Calculated properties

Q: What does PBEsol+D3 give for a neutral Hg antisite on the S site (site 3 of 3) in HgZn5S3Se3 in #25 (24-atom supercell, referenced to the pure elements) (remark: doubtful: it includes the strain energy of another functional's geometry)?
A: The formation energy E_f is 3.21 eV.

Task: estimate the HSE result for Sr4BiBr5 in #12.
Answer: cell volume per atom 40.0 Å^3/atom

Q: What does r²SCAN give for the (001) face of ScTi3 in #63 (7.0 Å thick film)?
A: The vacuum work function is 4.12 eV.

Q: What does HSE give for ordered Hf0.5Ti0.5Se2 in #7?
A: The ρ_calc is 7.034 g/cm^3, the average distance from each atom to its closest neighbor is 2.554 angstrom, the lattice parameter a is 6.304 angstrom, the lattice parameter b is 6.243 angstrom, the c-axis lattice parameter is 6.505 angstrom and the lattice parameter β (conventional cell) is 90.54 degrees.

Task: estimate the GGA-PBEsol result for the (010) face of PrAuAl in #62 (4.5 Å thick film).
Answer: vacuum work function 3.45 eV

Task: estimate the GGA-PBEsol result for Y-site La (17-fold site) in Y3Ag3Ga8 in #12 (sublattice concentration 1/6).
Answer: ΔE_sub 0.09 eV

Task: estimate the PET-MAD-S 1.6 (machine-learned potential) result for Cd4ZnHgSe5Te in #8.
Answer: bulk modulus 47 GPa

Task: estimate the HSEsol result for MgCd2Se2Te in #156.
Answer: calculated band gap E_g 1.16 eV

Q: What does HISS give for a neutral O interstitial in IrCoPbO6 in #149 (supercell size: 27 atoms)?
A: The maximum spin magnetic moment on a single atom is 1.286 μ_B.

Q: What does N12 give for Ir-site Cu in Ti6IrBi in #200 (sublattice concentration 1/4)?
A: The electronic DOS in a window of about ±0.4 eV centered on the Fermi energy is 1.249 states/eV per atom.

Q: What does GGA-PBEsol give for Ru2IrRhCo5Pt in #8?
A: The average distance from Ir to its 12 nearest neighbors is 2.593 angstrom and the average distance from Rh to its 12 nearest neighbors is 2.590 angstrom.

Task: estimate the r2SCAN+D3(BJ) result for SrAgBiSe3 in #11.
Answer: cell volume per atom 26.9 Å^3/atom